DFT results

According to DSH, Zr2Pd2AlSb [I-42d] has a calculated smallest direct gap of 0.621 eV.